transition-state theory on optB88-vdW//r2SCAN+rVV10 predicts that MoF6 adsorbed on a full inhibitor layer of aniline (bound by aniline → C6H6N* + ½ H2; 2.7 per nm²) on bare W(110) (1.48 nm² cell, gas at 10 Pa) (remark: not checked against measurements; with estimated vibrations) has a log₁₀ of the equilibrium fractional surface coverage of the undissociated molecule at 400 °C, reactions excluded of 0.0.

rev-vdW-DF2//r2SCAN+rVV10 predicts that the reaction N-H* + Ru(EtCp)2 → N-Ru(EtCp)* + EtCpH (Ru(EtCp)2 = bis(ethylcyclopentadienyl)ruthenium) on aminated (001) facet of monoclinic HfO$_2$ with bridge sites occupied by NH$_2$ at 3.8 groups/nm² and OH at 3.8 groups/nm² (1.06 nm² of surface per supercell) (remark: not checked against measurements; the slab has a lower form) has an energy of the adsorbed products relative to the separated reactants of 1.13 eV, an energy of the separated products relative to the separated reactants of 1.73 eV and a desorption energy E$_{des}$ of the gas-phase product of 0.60 eV.